First-principles data

1. BeCu2SnTe4 (No. 121): PET-OMat-S (machine-learned potential) volume per atom 28 Å3/atom
2. Tl2In3Cl2Br3 (No. 8): r2SCAN volume per atom 35 Å3/atom
3. CaPd2Sn (No. 123): HSE06 volume per atom 19 Å3/atom
4. MnNi3Ga2 (No. 164), ε_biax = +0.75% in the (0001) plane: PBEsol volume per atom 12 Å3/atom
5. WSi (No. 198): MACE-MPA-0 (machine-learned potential) volume per atom 15 Å3/atom
6. Cd2MgS2Te (No. 156): MS1 volume per atom 28 Å3/atom
7. ordered MgSe0.5Te0.5 (No. 166), [1-100] axis strained uniaxially by +1%: LAK volume per atom 24 Å3/atom
8. Y2Ir2Cd (No. 71): LDA volume per atom 20 Å3/atom
9. BaCaBiTaO6 (No. 8): SevenNet-0 (machine-learned potential) volume per atom 15 Å3/atom
10. NbTi3Sb2P2 (No. 156): HSE06 volume per atom 18 Å3/atom
11. FeZn5 (No. 155): SevenNet-l3i5 (machine-learned potential) (remark: not the ground state) volume per atom 14 Å3/atom
12. HfZr3S2Se4Te2 (Cm): r²SCAN+D3(BJ) volume per atom 27 Å3/atom
13. Zn4S2SeTe (C2/m): PET-OMat-S (machine-learned potential) volume per atom 19 Å3/atom
14. ordered Sn0.375Ge0.625 (No. 215): SOGGA volume per atom 27 Å3/atom
15. Hf2N2O (No. 139): PET-OMAD-S (machine-learned potential) volume per atom 17 Å3/atom
16. ordered Mg2Si0.5Sn0.5 (No. 123): rVV10 volume per atom 24 Å3/atom